Calculated properties

## GeNb (P2$_1$3)
DFT-r2SCAN results
elastic constant (C11): 303 GPa
elastic constant (C12): 103 GPa
elastic constant (C44): 73.9 GPa

## O$_4$PRh (Imma)
DFT-r2SCAN results
elastic constant (C44): 41.6 GPa
elastic constant (C55): 73.0 GPa
elastic constant (C66): 56.4 GPa

## Au$_5$CrPd$_6$ (P2/m)
DFT-r2SCAN results
elastic constant (C46): 25.2 GPa

## Cs$_2$LiNbS$_4$ (P$\bar{1}$)
r2SCAN+rVV10 results
elastic constant (C24): 0.8 GPa
elastic constant (C25): 0.5 GPa
elastic constant (C26): -0.4 GPa
elastic constant (C34): -1.3 GPa
elastic constant (C35): 4.3 GPa
elastic constant (C36): 0.0 GPa

## NaLi2BP2O8 (P-1)
DFT-r2SCAN results
elastic constant (C44): 43.8 GPa
elastic constant (C55): 37.5 GPa
elastic constant (C66): 47.0 GPa
elastic constant (C14): -9.7 GPa
elastic constant (C15): -2.4 GPa
elastic constant (C16): 0.4 GPa

## Ga$_5$Mg$_7$ (C2/m)
DFT-r2SCAN results
remark: elastically unstable
elastic constant (C11): 78.6 GPa
elastic constant (C12): 49.9 GPa
elastic constant (C13): 29.3 GPa
elastic constant (C22): 51.4 GPa
elastic constant (C23): 48.9 GPa
elastic constant (C33): 70.2 GPa

## Sc2MgPd (P4/mmm)
DFT-r2SCAN results
elastic constant (C11): 125 GPa
elastic constant (C12): 59.9 GPa
elastic constant (C13): 55.1 GPa
elastic constant (C33): 69.3 GPa
elastic constant (C44): 46.5 GPa
elastic constant (C66): 41.0 GPa

## Ca$_2$PdRhZn (Imm2)
DFT-r2SCAN results
elastic constant (C11): 126 GPa
elastic constant (C12): 41.8 GPa
elastic constant (C13): 78.6 GPa
elastic constant (C22): 109 GPa
elastic constant (C23): 38.7 GPa
elastic constant (C33): 132 GPa

## SrInF5 (C2/c)
DFT-r2SCAN results
elastic constant (C44): 27.1 GPa
elastic constant (C55): 47.3 GPa
elastic constant (C66): 11.2 GPa
elastic constant (C15): 49.6 GPa
elastic constant (C25): -18.1 GPa
elastic constant (C35): -20.0 GPa

## Cu$_5$MnZn$_6$ (Immm)
DFT-r2SCAN results
elastic constant (C44): 88.4 GPa
elastic constant (C55): 53.5 GPa
elastic constant (C66): 89.2 GPa

## GePSc$_4$Te$_2$ (P2/m)
DFT-r2SCAN results
elastic constant (C46): 14.8 GPa

## MgO$_9$P$_3$ (Cc)
DFT-r2SCAN results
elastic constant (C11): 89.7 GPa
elastic constant (C12): 20.9 GPa
elastic constant (C13): 13.8 GPa
elastic constant (C22): 86.3 GPa
elastic constant (C23): 29.2 GPa
elastic constant (C33): 63.3 GPa

## CaRe$_3$(OH)$_3$S$_4$·3H$_2$O (P$\bar{3}$)
r2SCAN+rVV10 results
elastic constant (C11): 60.9 GPa
elastic constant (C12): 26.2 GPa
elastic constant (C13): 33.9 GPa
elastic constant (C33): 88.6 GPa
elastic constant (C44): 22.1 GPa
elastic constant (C14): 5.8 GPa

## MnCo2 (P-3m1)
DFT-r2SCAN results
elastic constant (C11): 327 GPa
elastic constant (C12): 99.1 GPa
elastic constant (C13): 73.5 GPa
elastic constant (C33): 316 GPa
elastic constant (C44): 65.3 GPa
elastic constant (C14): -41.5 GPa

## O$_9$RuS$_3$ (Cc)
DFT-r2SCAN results
elastic constant (C44): 13.1 GPa
elastic constant (C55): 24.1 GPa
elastic constant (C66): 24.8 GPa
elastic constant (C15): -10.0 GPa
elastic constant (C25): -5.8 GPa
elastic constant (C35): 3.4 GPa

## AuCu3-type Tl$_3$Tm
DFT-r2SCAN results
elastic constant (C11): 69.6 GPa
elastic constant (C12): 48.8 GPa
elastic constant (C44): 19.8 GPa